Computed values

According to DFT (LDA), As substituting for N (site 3 of 4) in In5GaN4Sb2 (Cm) (25% As) has an electronic DOS in a window of about ±0.4 eV centered on the Fermi energy of 0.189 states/eV per atom.
At the r2SCAN+SOC level, Ga on the Cu site in CaCuO2 (No. 123) (1 in 8) shows an electronic DOS in a window of about ±0.4 eV centered on the Fermi energy of 0.150 states/eV per atom.
According to DFT-PBEsol, MnWN2 (No. 194) has an electronic DOS in a window of about ±0.4 eV centered on the Fermi energy of 0.432 states/eV per atom, a DOS spin polarization near EF of -6.17 % and a largest local magnetic moment (spin contribution) of 2.225 μB.
According to r2SCAN+rVV10, As on the Ge site in Co6SiGe2 (No. 189) (1 in 6) has an electronic DOS in a window of about ±0.4 eV centered on the Fermi energy of 0.845 states/eV per atom, a DOS spin polarization near EF of -69.97 %, a M_tot per cell of 21.16 μB and a largest local magnetic moment (spin contribution) of 1.356 μB.